We ran rVV10 on an ultrathin sheet of Cu2SnBr6 [R-3] (1L nanosheet) and found that its ionization energy is 6.0 eV.
When CuAsSe(100) surface [Pnma] (17.4 Å thick) is calculated with DFT-HSE06 (remark: doubtful), the calculated band gap is 0.2 eV.
When NaOsO3 [Pnma] is calculated with TASK, the density of states within about 0.4 eV of the Fermi level is 0.585 states/eV per atom.
When a neutral interstitial oxygen atom (O_i) in La2Ru3Co [R-3m] (24 atoms/cell) is calculated with DFT-PBEsol, the largest shift of a host atom is 0.317 Å.
We ran TM on V3Ru2Ga2(10-11) surface [R-3m] (3.6 Å thick) and found that its calculated band gap is 0.0 eV.
We ran DFT-r2SCAN on an iodine-on-tellurium substitution (ITe) (site 1 of 5) in Hf3ZrSe3Te5 [P3m1] (site fraction 1/20) (remark: doubtful: it includes the strain energy of another functional's geometry) and found that its substitution energy is -0.2 eV.
When a selenium-on-sulfur substitution (SeS) (site 2 of 2) in ZrPt2S2Te4 [P3m1] (site fraction 1/8) is calculated with r2SCAN+rVV10, the lattice constant a is 3.855 Å, the lattice constant c is 17.09 Å, the mean distance from the doped site to its 3 nearest neighbours is 2.565 Å and the change in volume per atom is 0.558 %.
We ran DFT-HSE06 on the (110) surface of V3PN [Cmcm] (11.7 Å film) and found that its work function is 3.8 eV.